Simulation summary

YInCO [R-3m]; SevenNet-0 (machine-learned potential); energy of formation -1.11 eV per atom
C10H10I4N2Zn [P21/c]; r²SCAN+D3(BJ); energy of formation -0.24 eV per atom
Ni2AuIn [P42/mmc]; PET-OMat-S (machine-learned potential); energy of formation -0.05 eV per atom
Sc5YN6 [P4/mmm]; PET-OMat-S+D3(BJ) (machine-learned potential); energy of formation -2.06 eV per atom
CoNi4Fe3 [I4/mmm]; DFT-PBEsol (remark: doubtful); energy of formation -0.05 eV per atom
WSeTe [C2/m], C2/m order with 65% unlike pairs; PET-OMAD-S+D3(BJ) (machine-learned potential); energy of formation -0.30 eV per atom
Mo3Co3Ni2 [Pmm2]; DFT-PBEsol; energy of formation 0.12 eV per atom
ordered Hg0.5Zn0.5O [I41/amd]; DFT-PBEsol; energy of formation -0.74 eV per atom